Computed values

- GaP, point defect Nb(Ga), charge +1, spin 1/2, about D2d symmetry, nucleus: P with 4 Ga at 2.35 to 2.36 Å, 5.96 Å from the atom with the most spin, mean of 8 alike: DFT-HSE06 (remark: the isotropic part lacks core polarization) A_iso(³¹P) 5.34 MHz, axial hyperfine parameter b of phosphorus-31 (with A∥ = a + 2b) 0.84 MHz
- InP, (N(P) + V(P)) complex, charge 0, spin 1/2, about C1 symmetry, nucleus: P with 4 In at 2.54 to 2.58 Å, 6.64 Å from the atom with the most spin: DFT-HSE06 (remark: this charge is never the stable one; the isotropic part lacks core polarization) A_iso(³¹P) 69.7 MHz, axial hyperfine parameter b of phosphorus-31 (with A∥ = a + 2b) 7.19 MHz